DFT results

[r2SCAN+rVV10] D022 TaPd3 (I4/mmm), (100) surface, 7.9 Å film (remark: doubtful: it includes the strain energy of another functional's geometry): surface energy = 2.61 J/m²